Computed values

formula & symmetry & system & method & remark & result \\
\hline
Co (cobalt) & P6$_{3}$/mmc, hexagonal & (0001) cleavage through a layer of substitutional P on Co sites, 1 P per 4 primitive in-plane unit cells (planar density 4.78 × 10¹⁴ cm⁻²), electrically neutral cell, fracture plane between layers initially 1.98 Å apart & RPBE on rescaled PBEsol geometries & the same calculation in PBEsol missed its lab check & segregation energy per P atom from the bulk to the relaxed fracture surface (negative for an embrittler) -0.99 eV; change in relaxed work of separation ΔW$_{sep}$/W$_{sep}$,0 relative to the pure crystal -19.0 % \\
Cu (copper) & Fm$\bar{3}$m, cubic & (111) cleavage through a layer of substitutional P on Cu sites, 1 P per 4 primitive in-plane unit cells (planar density 4.52 × 10¹⁴ cm⁻²), electrically neutral cell, fracture plane between layers initially 2.06 Å apart & r2SCAN+rVV10 on r2SCAN geometries & the same calculation in r2SCAN missed its lab check & segregation energy per P atom from the bulk to the relaxed fracture surface (negative for an embrittler) -0.96 eV; change in relaxed work of separation ΔW$_{sep}$/W$_{sep}$,0 relative to the pure crystal -18.6 % \\
Al & Fm-3m & cleavage through a sheet of P on Al sites in the (111) plane, 3.63 P per nm² or 1 per 4 primitive cells of the plane, neutral cell, cut between atomic planes 2.30 Å apart & PBEsol on rescaled r2SCAN geometries & the same calculation in r2SCAN missed its lab check & segregation energy per P atom from the bulk to the relaxed fracture surface (negative for an embrittler) -0.60 eV; change in relaxed work of separation ΔW$_{sep}$/W$_{sep}$,0 relative to the pure crystal -17.5 % \\
AlN (aluminum nitride) & P6$_{3}$mc, hexagonal & (10$\bar{1}$0) cleavage through a layer of substitutional P on N sites, B4 structure, planar density of phosphorus atoms 1.62/nm², equivalent to 1 in 4 primitive cells of the plane, zero net cell charge, atomic layers 1.79 Å apart at the cleavage plane, each half ending in Al and N & PBEsol on rescaled r2SCAN geometries & not checked against measurements; may depend on the slab's thickness & segregation energy per P atom from the bulk to the relaxed fracture surface (negative for an embrittler) -2.85 eV; change in relaxed work of separation ΔW$_{sep}$/W$_{sep}$,0 relative to the pure crystal -15.7 %; Griffith work of fracture after relaxation (both fracture surfaces together) 3.96 J m⁻² \\